Calculated properties

| crystal | space group | system | method | remark | result | lab value |
|---|---|---|---|---|---|---|
| CdPbAs2 | P-4m2 | - | hybrid DFT (HSE06) | - | average DOS within approximately ±0.2 eV of the Fermi level 0.069 states/eV per atom | - |
| CrB-type molybdenum monoboride | - | - | hybrid DFT (HSE06) | - | calculated E_gap 0.00 eV | band gap = 0 eV (β, metallic, no gap) |
| orthorhombic LaInSiSn | Pmmm | - | PET-OMAD-S (machine-learned potential) | - | bulk modulus K 70 GPa | - |
| tetragonal B2NP | P-4m2 | at 2 GPa | DFT (PBEsol) | without LO-TO splitting | highest Γ-point phonon frequency 918 1/cm | - |